Simulation summary

When tetragonal K2CdI2F2 (I4/mmm) is calculated with vdW-DF3-opt2, the magnetic moment is 0.00 μB per atom.
We ran DFT (r2SCAN) on trigonal SrCdO2 (P3121) and found that its magnetic moment is 0.00 μB per atom.
We ran r²SCAN+rVV10 on tetragonal NaTlBi2 (P4/mmm) and found that its magnetic moment is 0.00 μB per atom.
When KAgMgTe2 (I-4m2) is calculated with r²SCAN+rVV10, the magnetic moment is 0.00 μB per atom.
We ran DFT (r2SCAN) on orthorhombic Li6BaPd (Imm2) and found that its magnetic moment is 0.00 μB per atom.
When trigonal Hf2Te3I (P3m1) is calculated with rev-vdW-DF2, the magnetic moment is 0.00 μB per atom.
We ran r²SCAN+rVV10 on Hg3Te2Br2 (I213) and found that its magnetic moment is 0.00 μB per atom.
We ran DFT (PBEsol) on hexagonal Zr3Ru3SiP2 (P-62m) and found that its magnetic moment is 0.00 μB per atom.
When rhombohedral RbSmTe2 (R-3m) is calculated with r²SCAN+rVV10 (remark: 4f moments left out), the magnetic moment is 0.00 μB per atom.
When triclinic Li3WO4 (P-1) is calculated with r²SCAN+U, the magnetic moment is 0.00 μB per atom.
When hexagonal HfCoGe (P-62m) is calculated with DFT (r2SCAN), the magnetic moment is 0.00 μB per atom.
We ran r²SCAN+rVV10 on orthorhombic SrBrCl (Pnma) and found that its magnetic moment is 0.00 μB per atom.
We ran r²SCAN+rVV10 on rosiaite-type strontium metaantimonate and found that its magnetic moment is 0.00 μB per atom.
When Rh3Sn2 (P-6m2) is calculated with DFT (r2SCAN), the magnetic moment is 0.00 μB per atom.
When orthorhombic Mo4Rh3B4 (Fmmm) is calculated with DFT (PBE), the magnetic moment is 0.00 μB per atom.
When cubic Rb2MgCdI6 (Fm-3m) is calculated with r²SCAN+rVV10, the magnetic moment is 0.00 μB per atom.
When orthorhombic YAuO3 (Pnma) is calculated with DFT (r2SCAN), the magnetic moment is 0.00 μB per atom.
We ran r²SCAN+rVV10 on rhombohedral Y2SiTe (R-3m) and found that its magnetic moment is 0.00 μB per atom.
We ran DFT (r2SCAN) on trigonal Ru2H (P-31m) and found that its magnetic moment is 0.00 μB per atom.
When orthorhombic Ta3B4 (Immm) is calculated with DFT (r2SCAN), the magnetic moment is 0.00 μB per atom.
When orthorhombic TiGa2 (Cmmm) is calculated with DFT (r2SCAN), the magnetic moment is 0.00 μB per atom.
When CaBeAs2 (I4/mmm) is calculated with DFT (r2SCAN), the magnetic moment is 0.00 μB per atom.
We ran DFT (r2SCAN) on rhombohedral NaTl(BH4)2 (R-3m) and found that its magnetic moment is 0.00 μB per atom.
We ran DFT (r2SCAN) on vacancy-ordered double perovskite Cs2PtCl6 (Fm-3m) and found that its magnetic moment is 0.00 μB per atom.